Computed values

With r²SCAN+rVV10, we obtain for triclinic Ag2HgSnSe2S2 [P1] a heat of formation of -0.28 eV/atom.
With r²SCAN+rVV10, we obtain for rhombohedral zinc fluorosilicate [R-3] a heat of formation of -3.15 eV/atom.
With r²SCAN, we obtain for tetragonal PuCo2B2 [I4/mmm] a heat of formation of -0.40 eV/atom.
Calculations on Y5ZrN4 [C2/m] with r²SCAN yield a heat of formation of -1.50 eV/atom.
Calculations on NdPdGa3 [I-4m2] with r²SCAN yield a heat of formation of -0.76 eV/atom.
Calculations on monoclinic MnPd8Te2 [C2/m] with r²SCAN yield a heat of formation of -0.29 eV/atom.
Calculations on triclinic LiSr15Cu8Ir8O48 [P1] with r²SCAN+U yield a heat of formation of -1.84 eV/atom.
Experimentally, ScN (Fm-3m) has a formation enthalpy of -285 kJ/mol (298 K). With r²SCAN+rVV10, we obtain for rock-salt scandium mononitride (ISPIN = 1) a heat of formation of -2.26 eV/atom.
With r²SCAN, we obtain for orthorhombic Fe6SiB2 [Immm] a heat of formation of -0.18 eV/atom.
In experiments on Y2WO6 (P2/c), the formation enthalpy is -2929 kJ/mol. With r²SCAN, we obtain for orthorhombic yttrium oxytungstate [P212121] a heat of formation of -3.31 eV/atom.
With HSE06, we obtain for tetragonal LiAgGa2Te4 [I-4] a heat of formation of -0.58 eV/atom.
With r²SCAN+rVV10, we obtain for MnNb3Se8 [P63/mmc] a heat of formation of -0.88 eV/atom.